Computed values

* BN in F-43m, Be on B's site next to interstitial H, charge -1, spin 1/2, about C3v symmetry, nucleus: Be with 1 H at 1.49 Å and 4 N at 1.64 to 1.68 Å, part of the defect, 1.49 Å from the atom with the most spin: DFT-HSE06 (remark: this charge is never the stable one) principal ⁹Be hyperfine value (smallest in size) -0.40 MHz, principal ⁹Be hyperfine value (middle in size) 4.01 MHz, principal ⁹Be hyperfine value (largest in size) 4.01 MHz
* cubic diamond (C), Be–Be defect pair (Be_C–Be_C), charge 0, spin 1, about C3v symmetry, nucleus: Be with 3 C at 1.77 Å and 1 Be at 1.86 Å, part of the defect, 1.77 Å from the atom with the most spin: DFT-HSE06 principal ⁹Be hyperfine value (smallest in size) 6.82 MHz, principal ⁹Be hyperfine value (middle in size) 6.82 MHz, principal ⁹Be hyperfine value (largest in size) 10.2 MHz
* wurtzite AlN in P63mc, Be on Al's site next to C on N's site, charge -1, spin 1/2, about C3v symmetry, nucleus: Be with 3 N at 1.77 Å, part of the defect, 2.2 Å from the atom with the most spin: DFT-HSE06 principal ⁹Be hyperfine value (smallest in size) -0.03 MHz, principal ⁹Be hyperfine value (middle in size) -0.03 MHz, principal ⁹Be hyperfine value (largest in size) -6.75 MHz